{"formula": "FePt2Zn", "sg": "P4/mmm", "xc": "PET-OMat-S (machine-learned potential)", "energy of formation [eV per atom]": -0.40}
{"formula": "ScLaAl2O6", "sg": "P-3m1", "xc": "r²SCAN", "calculated smallest direct gap [eV]": 4.274}
{"formula": "CrTa2CN2", "sg": "I4/mmm", "xc": "PBEsol", "bulk modulus [GPa]": 280}
{"formula": "Zr2HfTaC2N2", "sg": "C2/m", "xc": "HSE06", "calculated band gap [eV]": 0.00}
{"formula": "KNaPuCl6", "sg": "Cm", "case": "+3% biaxial strain in the (001) plane, other dimensions held", "xc": "r²SCAN", "net moment [μB per atom]": 0.44}
{"formula": "Fe2CrCSn", "sg": "P4/mmm", "case": "under biaxial strain of -1% in the (001) plane", "xc": "PBEsol", "density of states within about 0.2 eV of the Fermi level [states/eV per atom]": 0.930, "spin polarisation near the Fermi level [%]": -15.17, "largest spin moment on one atom [μB]": 1.226, "orbital moment of the most magnetic element [μB]": 0.011, "energy relative to the unstrained cell [meV/atom]": 2.919, "mean in-plane stress, positive in tension [GPa]": -4.359}
{"formula": "C16H14IN3S2", "sg": "P1", "case": "external pressure of 6 GPa", "xc": "r2SCAN+D3(BJ)", "calculated smallest direct gap [eV]": 2.636}
{"formula": "PuNi3", "sg": "R-3m", "xc": "PBEsol", "lattice constant a [Å]": 4.857, "lattice constant c [Å]": 23.90, "density [g/cm³]": 12.86, "mean distance to the nearest neighbour [Å]": 2.512, "experiment": "a = 5, c = 24.35 Å (PuNi3 type), density 11.8 g/cm³ (PuNi3 type, rhombohedral, X-ray)"}
{"formula": "TiRuO3", "sg": "R3c", "xc": "HSE06", "calculated smallest direct gap [eV]": 1.399}
{"formula": "Fe6PtPd", "sg": "Fm-3m", "case": "uniaxially strained by +1.5% along [001]", "xc": "PBEsol", "volume [Å³ per atom]": 12.4}
{"formula": "Mo2V2S3Te5", "sg": "P3m1", "xc": "r2SCAN+rVV10", "net moment [μB per atom]": 0.17}
{"formula": "TiPdS2", "sg": "P-6m2", "xc": "r²SCAN", "elastic constant C13 [GPa]": 61.55, "elastic constant C33 [GPa]": 387.8, "elastic constant C44 [GPa]": 14.42, "Poisson's ratio (Hill average)": 0.343, "longitudinal speed of sound in a polycrystal [km/s]": 5.303, "transverse speed of sound in a polycrystal [km/s]": 2.590}
{"formula": "SnPb2Si13", "sg": "P-42m", "case": "under biaxial strain of +1.2% in the (001) plane", "xc": "PBEsol", "energy relative to the unstrained cell [meV/atom]": 2.569, "mean in-plane stress, positive in tension [GPa]": 1.492}
{"formula": "C12H11Cl3CoN6", "sg": "P-1", "case": "at 3 GPa", "xc": "SCAN0", "largest spin moment on one atom [μB]": 2.683}
{"formula": "GaAl2PAs2", "sg": "Imm2", "case": "-3% biaxial strain in the (100) plane, other dimensions held", "xc": "PBE0@PBE", "calculated smallest direct gap [eV]": 3.001}
{"formula": "SrAsH", "sg": "R3m", "case": "under biaxial strain of +1.5% in the (0001) plane", "xc": "vdW-DF-cx", "calculated band gap [eV]": 0.68}
{"formula": "P2Se3", "sg": "P-3m1", "case": "at the lattice parameters of As2Se3", "xc": "r2SCAN+D3(BJ)", "bulk modulus [GPa]": 19}
{"formula": "V2TiReS8", "sg": "Pmm2", "xc": "r2SCAN+D3(BJ)", "calculated band gap [eV]": 0.00}
{"formula": "weberite-type La3NbO7", "sg": "Pnma", "case": "under biaxial strain of -1.2% in the (100) plane", "xc": "GW (G0W0 from r2SCAN)", "calculated smallest direct gap [eV]": 4.706}
{"formula": "Cs2ScAgH6", "sg": "Fm-3m", "xc": "PET-MAD-S 1.6 (machine-learned potential)", "energy of formation [eV per atom]": -0.18}
{"formula": "Nb2MoO6", "sg": "P-31c", "xc": "r2SCAN-L", "calculated band gap [eV]": 0.00}
{"formula": "ThBi", "sg": "R-3m", "case": "uniaxially strained by +1% along [0001]", "xc": "OFR2", "volume [Å³ per atom]": 30.2}
{"formula": "MgCdHgS3", "sg": "C2221", "xc": "B3PW91", "calculated band gap [eV]": 2.40}
{"formula": "MnGaAl2", "sg": "I4/mmm", "xc": "PBEsol", "density of states within about 0.2 eV of the Fermi level [states/eV per atom]": 0.364, "mean Fermi velocity [10⁵ m/s]": 3.936, "spin polarisation near the Fermi level [%]": 34.39, "largest spin moment on one atom [μB]": 1.915, "magnetocrystalline anisotropy (positive for an easy axis) [meV/atom]": 0.004, "magnetocrystalline anisotropy per volume (positive for an easy axis) [MJ/m³]": 0.042}